| formula | system | functional | remark | result |
|---|---|---|---|---|
| clean Si(001)-2×1 having a lone gallium atom in the subsurface position just under the site | reaction AsH3(g) → AsH2* + H* (dissociative adsorption) at the two atoms of one dimer (bare Si and bare Si), 2.36 nm² cell | HSE06-D3(BJ)//r²SCAN+rVV10 | r2SCAN+rVV10 missed its lab check on barriers; the adsorbed state is at another site | ΔE‡ (from the adsorbed state) 0.69 eV |
| fluorinated α-Al2O3 (0001) surface with an F coverage of 15.3 nm⁻² | ligand transfer F* + BCl3 → Cl* + BFCl2, which hands Cl to a top Al atom (originally bonded to 3 O and 3 F; already with 2 Cl in place of as many F), 1.37 nm² cell | rev-vdW-DF2//r²SCAN+rVV10 | r2SCAN+rVV10 missed its lab check on barriers; a lower path may exist; a surface atom is also pulled from its site; this method's largest rise lies between other states | barrier height measured from the adsorbed state 1.60 eV; TS energy relative to separated reactants 1.31 eV; Ea,rev (from the adsorbed products) 0.49 eV; overall barrier including desorption (largest rise from any state to a later one) 1.76 eV |
| otherwise H-covered Si(001) with a (2×1) reconstruction | reaction NH3(g) → NH2* + H* (dissociative adsorption; NH2 goes to the Si atom and H to the Ge atom) at the two atoms of one dimer (bare Si and bare Ge), 2.36 nm² cell | rev-vdW-DF2//r²SCAN+rVV10 | r2SCAN+rVV10 missed its lab check on barriers | ΔE‡ (from the adsorbed state) 0.98 eV; transition state energy with respect to the isolated reactants -0.34 eV; ΔE‡_rev 1.44 eV |
| methylated a-SiO2 (SiOCH model) with 2.8 Si-CH3 and 1.4 OH per nm² | reaction O-H* + HfCp(OMe)3 → O-Hf(OMe)3* + CpH (HfCp(OMe)3 = (cyclopentadienyl)trimethoxohafnium), 1.45 nm² cell | ωB97M-V//r²SCAN+rVV10 | r2SCAN+rVV10 missed its lab check on barriers; one patch of a glass that a learned potential made; the slab may have a lower form | barrier height measured from the adsorbed state 1.24 eV; TS energy relative to separated reactants 0.00 eV |
| Cu2O(100) with 5.6 bridging OH per nm² (a model of copper's native oxide), carrying the product of Mo(CO)6 → Mo(CO)5* + CO | reaction Mo(CO)5* + H2 → Mo(CO)5(H2) (which leaves the surface), 1.43 nm² cell | rev-vdW-DF2//r²SCAN+rVV10 | not checked against measurements | barrier height measured from the adsorbed state 0.71 eV; TS energy relative to separated reactants 0.63 eV; adsorbed-product state energy with respect to the isolated reactants 0.24 eV |
| bare W(110) surface | reaction Hf(OtBu)4 → Hf(OtBu)3* + OtBu* (Hf(OtBu)4 = tetrakis(tert-butoxo)hafnium), 1.48 nm² cell | rev-vdW-DF2//r²SCAN+rVV10 | r2SCAN+rVV10 missed its lab check on barriers; crowded by its periodic images | barrier height measured from the adsorbed state 0.45 eV; TS energy relative to separated reactants -2.24 eV |
| hydroxylated anatase TiO2(001) with 4.7 terminal OH/nm² | reaction O-H* + InMe3 → O-InMe2* + CH4 (first ligand exchange), 1.28 nm² cell | ωB97M-V//r²SCAN+rVV10 | r2SCAN+rVV10 missed its lab check on barriers | ΔE‡ (from the adsorbed state) 0.65 eV; transition state energy with respect to the isolated reactants -0.32 eV |
| Si(111), with one H on each top Si atom | etch step (*Si)GeH3 + H2O(g) → *SiH + GeH3(OH)(g) (H2O breaking the last Ge-Si back bond), 1.15 nm² cell | r²SCAN+rVV10 | this method missed its lab check on barriers | barrier height ΔE‡ above the adsorbed pre-reaction complex 1.78 eV; barrier height relative to the separated reactants 1.66 eV; reverse barrier height measured from the adsorbed product state 1.48 eV; overall energy barrier (largest increase from any state to a subsequent one, including desorption) 1.78 eV |
| beta-Si3N4 (0001) surface, 6.0 NH2/nm² + 6.0 NH/nm² | reaction N-Zr(C5H5)(NMe2)2* + NH3 → N-Zr(C5H5)(NH2)(NMe2)* + HNMe2 (co-reactant's ligand exchange; following N-H* + ZrCp(NMe2)3 → N-Zr(C5H5)(NMe2)2* + HNMe2; the grafted Zr is bonded to one NH of the surface), 1.50 nm² cell | HSE06-D3(BJ)//r²SCAN+rVV10 | r2SCAN+rVV10 missed its lab check on barriers | ΔE‡ (from the adsorbed state) 0.77 eV; transition state energy with respect to the isolated reactants 0.45 eV; activation energy of the reverse reaction starting from the adsorbed products 0.35 eV; overall energy barrier including desorption (largest rise from any state to a later one) 0.77 eV |
| bare RuO2(110) surface | reaction HfCl4 → HfCl3* + Cl* (dissociative adsorption), 1.18 nm² cell | r²SCAN+rVV10 | this method missed its lab check on barriers; a higher saddle may lie on the way; r2SCAN+rVV10's magnetism here may be an artefact | ΔE‡ (from the adsorbed state) 0.56 eV; transition state energy with respect to the isolated reactants -2.75 eV; ΔE‡_rev 0.04 eV |
| non-crystalline SiBCN with 8 atom % H (represented by Si28B24N54C8H10) | reaction Si-N + H2 → Si-H + H-N of one molecule with one Si-N bond, at the bond with the lowest transition state found | r²SCAN+rVV10 | barely checked against measurements; the glass is a bond-switching model; this glass's gap and easiest reactions may be those of defects; probably about 0.2 eV too low, to judge by coupled cluster on molecules; the molecule may have easier ways to react | reaction barrier measured from the molecule's most stable state beside the bond 0.93 eV |
| germanium (100) surface in the 2×1 reconstruction with one hydrogen atom at each end of every dimer | etch step (*Ge)2(*GeH)GeH + H2O(g) + H2O(g) → (*Ge)2GeH(OH) + *GeH2 + H2O(g) (H2O breaking the Ge-Ge dimer bond, with a second H2O as the proton's relay), 1.28 nm² cell | HSE06-D3(BJ)//r²SCAN+rVV10 with a ωB97M-V cluster correction | r2SCAN+rVV10 missed its lab check on barriers | barrier height ΔE‡ above the adsorbed pre-reaction complex 1.29 eV; barrier height relative to the separated reactants 0.75 eV; reverse barrier height measured from the adsorbed product state 1.07 eV; overall energy barrier (largest increase from any state to a subsequent one, including desorption) 1.29 eV |
| bare (10-10) surface of AlN | etch step CH3F(g) → CH3 (on 1 N) + F (on 1 Al) (CH3F breaking its C-F bond), 0.93 nm² cell | HSE06-D3(BJ)//r²SCAN+rVV10 | not checked against measurements | barrier height ΔE‡ above the adsorbed pre-reaction complex 1.11 eV; barrier height relative to the separated reactants 0.22 eV; backward activation energy Ea,b 3.96 eV |
| amorphous HfO2 surface bearing 6.7 OH groups per nm² | reaction O-H* + APTES → O-Si(OEt)2(C3H8N)* + EtOH (APTES = (3-aminopropyl)triethoxysilane), 1.19 nm² cell | rev-vdW-DF2//r²SCAN+rVV10 | r2SCAN+rVV10 missed its lab check on barriers; one patch of a glass that a learned potential made | barrier height measured from the adsorbed state 1.01 eV; TS energy relative to separated reactants -0.78 eV |
| H-covered 4H-SiC(000-1) | reaction AlCH3(g) + H* → AlH(CH3)* (insertion in a surface bond) at a surface C atom, 0.98 nm² cell | ωB97M-V//r²SCAN+rVV10 with a CCSD(T) cluster correction | not checked against measurements | ΔE‡ (from the adsorbed state) 1.97 eV; transition state energy with respect to the isolated reactants 1.69 eV; ΔE‡_rev 3.40 eV; overall activation energy, largest rise from any state to a later one 1.97 eV |
| hydrogenated amorphous silicon nitride (a-SiN:H, 20 at.% H, Si44N62H26 supercell) | reaction Si-H + HF → Si-F + H2 of one molecule with one Si-H bond, at the bond with the lowest transition state found | PBE0-D3(BJ) on r²SCAN+rVV10 geometries | barely checked against measurements; the glass is a bond-switching model; probably about 0.2 eV too low, to judge by coupled cluster on molecules | reaction barrier measured from the molecule's most stable state beside the bond 1.37 eV |
| bare TiN(100) surface | reaction NMe3 → C3H8N* + H* (by C-H scission, with the H going to the surface's N; NMe3 = trimethylamine), 1.16 nm² cell | RPBE//r²SCAN+rVV10 | r2SCAN+rVV10 missed its lab check on barriers | barrier height measured from the adsorbed state 1.64 eV; TS energy relative to separated reactants 1.72 eV |
| clean Si(001)-2×1 with +3.0% in-plane biaxial strain | reaction N (adatom) + Si (top layer) → N (top layer) + Si (adatom) (an adatom's exchange into the top layer), 2.51 nm² cell | RPBE//r²SCAN+rVV10 | not checked against measurements; a bare dimer is flat rather than buckled in some state; its electronic state is in doubt; on this stretched face a flat dimer may be lower | reaction barrier 1.11 eV; Ea,rev (from an intermediate) 0.77 eV |
| bare InAs(110) | reaction SiMe3(NMe2) → SiMe3* + NMe2* (dissociative adsorption), 1.57 nm² cell | HSE06-D3(BJ)//r²SCAN+rVV10 | r2SCAN+rVV10 missed its lab check on barriers | ΔE‡ (from the adsorbed state) 1.56 eV; transition state energy with respect to the isolated reactants 0.33 eV; ΔE‡_rev 0.92 eV; overall activation energy, largest rise from any state to a later one 1.56 eV |
| monoclinic ZrO2(-111), hydroxylated (4.5 bridging OH per nm²) | reaction HfI4 → HfI3* + I*, 1.33 nm² cell | ωB97M-V//r²SCAN+rVV10 | r2SCAN+rVV10 missed its lab check on barriers; includes a rearrangement of the surface | barrier height measured from the adsorbed state 0.51 eV |